DFT results

vdW-DF2 predicts that intermetallic La2NiCu [Fm-3m] (remark: doubtful: it includes the strain energy of another functional's geometry) has an energy per atom referenced to the P21/m structure of 88.71 meV per atom.
r2SCAN+SOC gives BaBi2 [C2/m] an energy per atom referenced to the P21/m structure of 74.81 meV per atom.